With r²SCAN+rVV10, we obtain for an adsorbed Ru monomer on a pseudomorphic Ta double layer on W(110) (remark: not checked against measurements; the added element's arrangement is assumed) an activation energy for adatom hopping along the easiest direction of 0.622 eV.